Q: What does ωB97M-V/SMD//B3LYP-D4 give for the aqueous cleavage of the Si-N bond of Si(NHSiH3)(OH)2-NHSiH3 (a cluster model of silicon nitride) by H2F3⁻ (3 further explicit waters, etchant at 1 mol/L, associative path) (remark: this method missed its lab check; the change with temperature is unreliable; ωB97M-V's Si-N barriers are far below those from measured etch rates)?
A: The activation free energy at 80 °C (largest rise from the reactants or any earlier minimum) is 62.2 kJ/mol and the base-10 logarithm of the per-bond Eyring rate in s⁻¹ at 80 °C and an etchant concentration of 1 mol L⁻¹ is 3.7.

Q: What does transition-state theory on r²SCAN+rVV10 give for the reaction N-H* + SiH2(NEt2)2 → N-SiH2(NEt2)* + HNEt2 (first ligand exchange) on TiN(111), with a full layer of NH in the places of the next N (0.93 nm² cell) (remark: this method missed its lab check on barriers; a higher saddle may lie on the way; crowded by its periodic images; the products lie above the transition state)?
A: The log₁₀ of the first-order rate constant for reaction from the adsorbed state, in s⁻¹, at 100 °C is 0.0, the log₁₀ of the first-order rate constant for reaction from the adsorbed state, in s⁻¹, at 200 °C is 2.5, the log₁₀ of the first-order rate constant for reaction from the adsorbed state, in s⁻¹, at 300 °C is 4.1 and the log₁₀ of the first-order rate constant for reaction from the adsorbed state, in s⁻¹, at 400 °C is 5.3.

Task: estimate the DFT-r2SCAN result for an O atom (neighbours Ga at 1.80 Å (which has 5 O), Zn at 2.00 Å (5 O), In at 2.12 Å (5 O); 3.04 Å from the defect) at an O vacancy (charge +2; the missing O was bonded to 2 Ga and 1 Zn; nearest metals Ga at 1.9 Å, Zn at 2.1 Å, Ga at 2.6 Å, Ga at 3.2 Å and Zn at 3.3 Å) in amorphous In-Ga-Zn oxide (In:Ga:Zn = 1:3:2) (remark: such values missed their lab check; a learned potential made the glass).
Answer: ¹⁷O quadrupolar coupling constant C_Q 6.12 MHz and asymmetry parameter of the nuclear quadrupole interaction 0.67

Q: What does DFT-PBEsol give for Ga at the Σ5 (001) twist grain boundary in fcc Cu (one solute atom per 0.64 nm²) (remark: the same calculation in r2SCAN missed its lab check)?
A: The segregation energy at the preferred site with respect to the substitutional position in bulk Cu (negative = exothermic) is -0.15 eV.

Task: estimate the BEEF-vdW on rev-vdW-DF2 geometries result for an ordered monolayer of the phosphonic acid C8H19O3P (R-PO(OH)2 → RPO3* + H2, R = octyl) on pristine (111) facet of Ir (remark: this kind of calculation missed its lab check).
Answer: packing density with the lowest energy per molecule among 3.93, 4.49 and 5.24 3.93 molecules/nm²

Task: estimate the RPBE result for the defect formed when N substituted on the Al site rearranges in Ni-Al compound Ni₅Al₃ (Cmmm, orthorhombic) (initially on the 4j Al site, setting with a < b) (remark: not checked against measurements; a host atom left its site as it relaxed).
Answer: formation energy relative to the most stable N site in the extreme Ni-rich limit, where a native defect has zero formation energy 0.81 eV, formation energy relative to the most stable N site in the extreme Al-rich limit, where a native defect has zero formation energy 1.35 eV and defect formation energy relative to the lowest-energy N site, with chemical potentials halfway between their extremes 1.08 eV

Task: estimate the r²SCAN ΔSCF result for F on O's site next to Si on Hf's site in HfSiO4 (I41/amd) (charge +1, atom: O with 2 Si at 1.67 to 1.70 Å and 1 Hf at 2.20 Å, 1.7 Å from the defect) (remark: such values missed their lab check).
Answer: ΔEB(O 1s) relative to the perfect crystal 1.78 eV, initial-state contribution to the O 1s core-level shift relative to the perfect crystal 1.41 eV and screening contribution to the O 1s binding-energy shift with respect to the pristine crystal 0.37 eV

Task: estimate the HSE06-D3(BJ)//r²SCAN+rVV10 with a CCSD(T) cluster correction result for the etch step (*Si)(*SiH)2Si(OCH3) + HCl(g) → (*Si)(*SiH)SiCl(OCH3) + *SiH2 (HCl breaking the Si-Si chain bond) on (110)-oriented silicon in which every top surface atom carries one H atom (periodic slab with a lateral area of 1.25 nm²) (remark: not checked against measurements).
Answer: adsorption energy ΔE_ads of the unreacted species (more negative = more strongly bound) -0.19 eV and relative energy of the product (separated reactants = 0) 0.28 eV

Q: What does binary-encounter-Bethe (BEB) theory on G0W0 levels//ωB97X-D3(BJ) give for gaseous BBr2(SH) (name: dibromo(sulfanyl)borane) (remark: not checked against measurements)?
A: The total EI cross section (100 eV) is 13.2 Å², the total EI cross section (200 eV) is 9.88 Å², the total EI cross section (500 eV) is 5.52 Å² and the total EI cross section (1000 eV) is 3.28 Å².

Task: estimate the B3LYP-D4/C-PCM result for the TS for Al-N bond breaking by H2O in the Al(OH)₂(H₂O)-NH₂ cluster model of AlN, in water (3 further explicit waters, in pure water, hydrolysis; at this point: Al-N breaks).
Answer: Al–N distance to the leaving group 3.055 Å and imaginary frequency (absolute value) 140 cm-1

Q: What does rev-vdW-DF2 give for a 6-layer stack of BN in Ab Bc Ca Ab Ca Bc stacking (stacking order: bottom → top, anions: uppercase) (remark: not checked against measurements)?
A: The separation of the closest atomic planes of layers 1 and 2 (numbered bottom to top) is 3.272 Å, the separation of the closest atomic planes of layers 2 and 3 (numbered bottom to top) is 3.261 Å, the separation of the closest atomic planes of layers 3 and 4 (numbered bottom to top) is 3.260 Å, the separation of the closest atomic planes of layers 4 and 5 (numbered bottom to top) is 3.261 Å and the separation of the closest atomic planes of layers 5 and 6 (numbered bottom to top) is 3.272 Å.

Q: What does HSE06 at r²SCAN's lattice give for the carbon vacancy complexed with a nitrogen dopant on a carbon site (V_C–N_C) in zinc-blende SiC (polytype 3C, total charge Q = 0, local symmetry Cs)?
A: The mean N–Si distance (defect N to 3 Si neighbours) is 1.797 Å.